Simulation summary

compound, functional, remark, activation energy Ea (reference: reactants adsorbed separately) [eV]
the reaction CH2CC* + O* → CHCC* + OH* on Ru(10-15), RPBE//rev-vdW-DF2, a much lower path may exist, 2.07